{"compound": "BiSb7O12", "space_group": "No. 1", "method": "evGW@r²SCAN", "calculated band gap [eV]": 3.47}
{"compound": "HfZr2", "space_group": "P6/mmm", "system": "(11-20) surface, 9.9 Å film", "method": "r²SCAN", "calculated band gap [eV]": 0.00, "measured": "bulk HfZr2 (phase not stated): band gap = 0 eV (a metal, no gap)"}
{"compound": "C54 TiGe2(001) surface", "system": "6.5 Å film", "method": "LDA", "calculated band gap [eV]": 0.00, "measured": "bulk TiGe2 (Fddd): band gap = 0 eV (metallic, no gap)"}
{"compound": "CeFeGe3", "space_group": "Fmm2", "method": "HSE06", "calculated band gap [eV]": 0.00, "measured": "CeFeGe3 (BaNiSn3 type, I4mm): band gap = 0 eV (a metal, no gap)"}
{"compound": "AuCu2Sn4", "system": "film with its surfaces parallel to the (0001) planes, about 9 Å thick (on the ordered crystal's own axes)", "method": "HSEsol", "calculated band gap [eV]": 0.00}
{"compound": "V2MnPd8", "space_group": "No. 12", "method": "HSE06", "calculated band gap [eV]": 0.00}
{"compound": "CaNiAl", "system": "(010) film, about 8 Å thick (on the ordered crystal's own axes)", "method": "r²SCAN", "calculated band gap [eV]": 0.00}
{"compound": "Tl2Ga2S3Se", "space_group": "Pm", "method": "r²SCAN", "calculated band gap [eV]": 1.23}
{"compound": "AgCuAl2Se4", "space_group": "I-42m", "system": "(100) surface, 8.4 Å film", "method": "HISS+SOC", "calculated band gap [eV]": 1.81}
{"compound": "Ti3Al7", "space_group": "No. 12", "method": "SCAN+rVV10", "calculated band gap [eV]": 0.00}
{"compound": "ordered CuCNTe0.25Se0.25S0.5", "space_group": "No. 8", "method": "r²SCAN", "calculated band gap [eV]": 2.04}
{"compound": "SrPd2ZnAl", "space_group": "No. 119", "method": "r²SCAN", "calculated band gap [eV]": 0.00}
{"compound": "Sr2InAs2(100) surface", "space_group": "No. 36", "system": "8.6 Å film", "method": "optB88-vdW", "calculated band gap [eV]": 0.41}
{"compound": "TlKS", "space_group": "No. 62", "method": "MN12-SX", "calculated band gap [eV]": 1.99}
{"compound": "SrMgSe2(11-20) surface", "space_group": "No. 166", "system": "10.3 Å film", "method": "r²SCAN", "calculated band gap [eV]": 2.07}
{"compound": "Zr4NiCu(100) surface", "space_group": "No. 97", "system": "13.1 Å film", "method": "HSE06", "calculated band gap [eV]": 0.00}
{"compound": "Ga2AlB2P5", "space_group": "No. 8", "method": "HISS", "calculated band gap [eV]": 1.77}
{"compound": "TiFeCoIn", "space_group": "F-43m", "method": "LAK", "calculated band gap [eV]": 0.23}
{"compound": "CaMnIrGe2", "space_group": "I-4m2", "system": "(100) surface, 8.0 Å film", "method": "HISS", "calculated band gap [eV]": 0.00}
{"compound": "CaHf2Ir2", "space_group": "No. 139", "method": "r²SCAN+SOC", "calculated band gap [eV]": 0.00}
{"compound": "MnHgSe2", "space_group": "R-3m", "system": "(11-20) surface, 5.0 Å film", "method": "r²SCAN", "calculated band gap [eV]": 0.00}
{"compound": "Ga3PAs2(110) surface", "space_group": "No. 20", "system": "10.6 Å film", "method": "HISS+SOC", "calculated band gap [eV]": 1.74}
{"compound": "NiCu2Al2", "system": "film with its surfaces parallel to the (010) planes, about 7 Å thick ({001} on the underlying tetragonal axes), with Sn for the outermost Al", "method": "HSE06", "calculated band gap [eV]": 0.00}
{"compound": "HfAgZn(11-20) surface", "space_group": "No. 187", "system": "6.8 Å film", "method": "HSE06", "calculated band gap [eV]": 0.00}